Calculated properties

At the PBEsol ΔSCF on r2SCAN+rVV10 geometries level, a C atom (bonded to 2 H, O and C) of intact adsorbed EtOH on AlN(0001), with three F for every four top Al atoms (coverage 1.00 per nm²) (remark: its lab check passed, but had no case like this; the slab has an unscreened polarization field; the slab's own field lowers the top's lines by roughly 0.55 eV against the substrate's; a bond of the surface opens) shows a core-level C 1s binding energy (from the vacuum level of the adsorbate-free surface, calibrated to one measured line) of 292.56 eV.

According to RPBE ΔSCF on r2SCAN+rVV10 geometries, a C atom (bonded to 3 H and N; C-N 1.47 Å; one of 4 alike) of intact adsorbed Sn(NMe2)4 on pristine aluminum (111) substrate (surface concentration Γ = 0.91 nm⁻²) (remark: its lab check passed, but had no case like this; partly dissociated, with a bond stretched by over 18%; at best metastable, as a reacted form is lower) has a core-level C 1s binding energy (from the Fermi level, calibrated to one measured line) of 285.36 eV.